With DFT (r2SCAN), we obtain for Ni3Si (space group I4/mmm) (on the lattice of Ni3Ge) a (ρλ)_avg over directions of 8.794 10⁻¹⁶ Ω m², an ab-plane ρ × λ of 12.87 10⁻¹⁶ Ω m² and a product of resistivity and electron mean free path along the c direction of 5.385 10⁻¹⁶ Ω m². Calculations on VZn$_2$ (space group P6/mmm) with DFT (PBEsol) (remark: not the ground state; doubtful) yield a (ρλ)_avg over directions of 19.18 10⁻¹⁶ Ω m², an ab-plane ρ × λ of 44.76 10⁻¹⁶ Ω m², a product of resistivity and electron mean free path along the c direction of 8.952 10⁻¹⁶ Ω m², a polycrystalline Poisson's ratio ν (Hill average) of 0.229, a polycrystalline P-wave velocity of 5.990 km/s and a polycrystalline transverse sound velocity of 3.552 km/s.